Simulation summary

Task: estimate the r²SCAN result for NbNi2Al8 (Immm) (+3% biaxial strain in the (100) plane) (remark: doubtful: the average over energy may be far from the value at the Fermi level itself, and can even change the other way).
Answer: N(E) within ~0.4 eV of EF 0.296 states/eV per atom